First-principles data

Crystal; Symmetry; System; Method; Remark; Result
NaZn₂ScS₄; P3̄m1; temperature: 300; DFT (PBEsol); -; "4ph share of the total scattering rate of heat-carrying phonons in a PBEsol phonon BTE calculation at 300 K 9 %; mean free path at which the normalised cumulative κph reaches 0.5 at 300 K in PBEsol BTE calculations 22.4 nm"
Na₃NiGe₃; Cmcm; -; a sum over the Fermi surface (r²SCAN on LDA's structure, without spin-orbit coupling); -; "highest ρλ among the transport axes 379.6 10⁻¹⁶ Ω m²; transport spin polarization (negative if minority spins dominate) 0.0 %"
aluminium sulfide (Al₂S₃); R3̄c; -; r²SCAN+rVV10, averaged at 300 K; -; mean hole effective mass mh* 0.91 m_0
Ba₅Mg₄₄P₁₀; Cmmm; wavelength: 800, thickness: 10; r²SCAN, for the best-conducting or the mean polarisation; above a zero of ε1 at 3.23 eV that is too damped to count; energy of the first plasmon for the polarisation of highest conductivity or averaged over polarisations 12.02 eV